Simulation summary

cubic ZrIr3(100)/orthorhombic HfSi(001) interface
functional: r2SCAN+rVV10
work of separation: 5.31 J/m²
shortest distance across: 2.29 Å
contact potential: 1.30 eV

hexagonal LaGa2(0001)/body-centered cubic W(111) interface, lattice match 2
functional: r2SCAN+rVV10
work of separation: 4.15 J/m²
shortest distance across: 2.64 Å
contact potential: -0.0934 eV

cubic PtP2(100)/orthorhombic CaSnO3(010) interface
functional: r2SCAN+rVV10
work of separation: 2.11 J/m²
shortest distance across: 1.62 Å
interface dipole: 1.04 eV

orthorhombic CaZrO3(100)/cubic BaSnO3(110) interface, lattice match 3
functional: r2SCAN+rVV10
work of separation: 3.02 J/m²
shortest distance across: 2.07 Å
interface dipole: -0.101 eV

inverse perovskite Ti3InN(100)/fcc Cu(110) interface, lattice match 4
functional: r2SCAN+rVV10
work of separation: 3.05 J/m²
shortest distance across: 1.98 Å
contact potential: -0.814 eV

Ni(111) on ZrO2(−111) (baddeleyite structure)
functional: r2SCAN+rVV10
remark: this method failed a lab check: a work of adhesion's change between two substrates
work of separation: 1.50 J/m²
work of adhesion (at most twice the metal's surface energy): 1.50 J/m²
contact angle: 113 degrees
experiment: Ni on ZrO2: work of adhesion 0.9 J/m² (liquid metal)

monoclinic NbSb2(001)/cubic YNiBi(110) interface
functional: r2SCAN+rVV10
remark: this method failed a lab check: work of separation
work of separation: 1.95 J/m²

P63/mmc BaNiO3(10-10) on P42/mnm MgF2(101)
functional: r2SCAN+rVV10
work of separation: 0.507 J/m²
shortest distance across: 2.35 Å
interface dipole: -1.82 eV

tetragonal Ba2HfS4(101)/monoclinic ZrO2(110) interface
functional: r2SCAN+rVV10
work of separation: 1.40 J/m²
shortest distance across: 2.05 Å
interface dipole: 0.125 eV

cubic TiNiSn(110)/tetragonal AlGaAs2(100) [zincblende (110)] interface
functional: r2SCAN+rVV10
work of separation: 2.63 J/m²
shortest distance across: 2.33 Å
interface dipole: 0.274 eV

β-BeO2H2(001)/tetragonal AgInSe2(101) interface
functional: r2SCAN+rVV10
work of separation: 0.385 J/m²
shortest distance across: 2.16 Å
interface dipole: -0.428 eV

orthorhombic CaSc2O4(100)/hexagonal ZnO(10-10) interface
functional: r2SCAN+rVV10
work of separation: 1.11 J/m²
shortest distance across: 1.92 Å
interface dipole: -1.59 eV

Pm-3m RuAl(110) on P63/mmc AgAlO2(10-10)
functional: r2SCAN+rVV10
remark: this method failed a lab check: work of separation
work of separation: 1.89 J/m²

face-centered cubic Pd(111)/rhombohedral MgB9N(0001) interface
functional: r2SCAN+rVV10
remark: this method failed a lab check: work of separation
work of separation: 4.44 J/m²

ThNI in bilayer form
functional: r2SCAN+rVV10
work of separation: 0.275 J/m²
shear stiffness: 17.7 GPa/nm
gap between the layers' outermost nuclei: 3.06 Å

rhombohedral MgB9N(0001)/hexagonal AlN(11-20) interface
functional: r2SCAN+rVV10
work of separation: 2.27 J/m²
shortest distance across: 1.54 Å
interface dipole: 0.592 eV

orthorhombic ZnGeN2(010)/orthorhombic P(010) interface
functional: r2SCAN+rVV10
work of separation: 0.550 J/m²
shortest distance across: 1.72 Å
interface dipole: -0.0201 eV

α-CaF2(110)/monoclinic LaTaO4(100) interface
functional: r2SCAN+rVV10
work of separation: 1.73 J/m²
shortest distance across: 2.29 Å
interface dipole: -0.754 eV

cubic Nb3Ge(111)/rhombohedral Bi2Te3(0001) interface
functional: r2SCAN+rVV10
remark: this method failed a lab check: work of separation
work of separation: 2.01 J/m²

monoclinic SrBi2O4(100)/cubic BaSnO3(110) interface
functional: r2SCAN+rVV10
work of separation: 0.699 J/m²
shortest distance across: 2.78 Å
interface dipole: -0.370 eV

cubic TiC(100)/orthorhombic FeAl6(100) interface
functional: r2SCAN+rVV10
work of separation: 2.60 J/m²
shortest distance across: 2.00 Å
contact potential: 0.656 eV

B1 NdTe(100)/cubic Ir(111) interface
functional: r2SCAN+rVV10
work of separation: 2.69 J/m²
shortest distance across: 2.71 Å
contact potential: -2.68 eV

rhombohedral LaCuO2(01-12)/cubic InP(100) interface
functional: r2SCAN+rVV10
work of separation: 0.898 J/m²
shortest distance across: 2.20 Å
interface dipole: -1.22 eV

hexagonal NbN(10-11)/orthorhombic Ru5Si3(110) interface
functional: r2SCAN+rVV10
work of separation: 4.70 J/m²
shortest distance across: 2.13 Å
contact potential: -1.01 eV